Simulation summary

an extra Pb atom in hydrogenated amorphous silicon carbonitride (SiCN:H) with 39% H, charge 0, mean over cells | r²SCAN (remark: not checked against measurements; the glass is a bond-switching model; a lower path may be missing; charge or spin leaves the guest in some cells; an electronic state is unsure) | barrier to migrate 10 Å from its lowest site: 2.95 eV
bare Mo(110), C atom (in C2H4; bonded to 2 H and C, and to 2 Mo of the surface) of the adsorbed product of the step Et* → CH2=CH2* + H* (earlier: Et is adsorbed alone), coverage 0.89 per nm² | r²SCAN ΔSCF on r²SCAN+rVV10 geometries (remark: the product may have lower forms) | core-level C 1s binding energy (from the Fermi level, calibrated to one measured line): 283.97 eV
an isolated pair of neutral K and Au atoms, lowest electronic state found, positive if the Au end is positive | scalar-relativistic r²SCAN | dipole moment (2.2 Å apart): -7.03 D | dipole moment (2.4 Å apart): -7.64 D
fluorinated monoclinic HfO₂(001) surface with 7.6 bridging F atoms per nm², Cl atom (bonded to Hf, and to Hf of the surface; one of 2 alike) of intact adsorbed HfCl4, coverage = 0.95/nm2 | PBEsol ΔSCF on r²SCAN+rVV10 geometries (remark: its lab check passed, but had no case like this; one of several forms of this termination; the surface is metastable, as it has a lower form) | core-level Cl 2p3/2 binding energy (from the vacuum level of the adsorbate-free surface, calibrated to one measured line): 204.73 eV